First-principles data

When NaBaHgSb in P4/nmm is calculated with AFQMC on cohesion (against r²SCAN), the correction by AFQMC to the cohesive energy is -0.01 eV per atom.
We ran AFQMC on cohesion (against r²SCAN) on MoN2 in P-6m2 and found that its correction by AFQMC to the cohesive energy is 0.28 eV per atom.
When Ra2CaMoO6 in Fm-3m is calculated with AFQMC on cohesion (against r²SCAN), the correction by AFQMC to the cohesive energy is 0.00 eV per atom.
We ran AFQMC on cohesion (against r²SCAN) on Ba2CaMoO6 in Fm-3m and found that its correction by AFQMC to the cohesive energy is -0.04 eV per atom.
We ran AFQMC on cohesion (against r²SCAN) on BaCuNbS4 in I-4 and found that its correction by AFQMC to the cohesive energy is 0.03 eV per atom.
We ran AFQMC on cohesion (against r²SCAN+rVV10) on chalcopyrite CuAlSe2 and found that its correction by AFQMC to the cohesive energy is -0.14 eV per atom.
We ran AFQMC on cohesion (against r²SCAN) on Cs2Se2O7 in P1 and found that its correction by AFQMC to the cohesive energy is 0.00 eV per atom.
When AgZn2InS4 in I-42m is calculated with AFQMC on cohesion (against r²SCAN), the correction by AFQMC to the cohesive energy is 0.06 eV per atom.
We ran AFQMC on cohesion (against r²SCAN+rVV10) on Li3BaCuTe3 in Pmm2 and found that its correction by AFQMC to the cohesive energy is -0.13 eV per atom.
We ran AFQMC on cohesion (against r²SCAN+rVV10) on AgBr in P63/mmc and found that its correction by AFQMC to the cohesive energy is -0.13 eV per atom.
When chalcopyrite CuAlS2 is calculated with AFQMC on cohesion (against r²SCAN), the correction by AFQMC to the cohesive energy is 0.02 eV per atom.
We ran AFQMC on cohesion (against r²SCAN) on CuGaAlPN4 in I-4 and found that its correction by AFQMC to the cohesive energy is 0.03 eV per atom.
We ran AFQMC on cohesion (against r²SCAN) on MgB2O4 in I-4 and found that its correction by AFQMC to the cohesive energy is -0.05 eV per atom.
When YScO3 in R3c is calculated with AFQMC on cohesion (against r²SCAN), the correction by AFQMC to the cohesive energy is 0.00 eV per atom.
When Mg3ZnO4 in I4/mmm is calculated with AFQMC on cohesion (against r²SCAN), the correction by AFQMC to the cohesive energy is -0.05 eV per atom.
We ran AFQMC on cohesion (against r²SCAN) on GaAlAsP in R3m and found that its correction by AFQMC to the cohesive energy is 0.08 eV per atom.
We ran AFQMC on cohesion (against r²SCAN+rVV10) on AgCd2AlTe4 in I-42m and found that its correction by AFQMC to the cohesive energy is -0.14 eV per atom.
We ran AFQMC on cohesion (against r²SCAN+rVV10) on NaMg2AlS4 in I-4 and found that its correction by AFQMC to the cohesive energy is -0.06 eV per atom.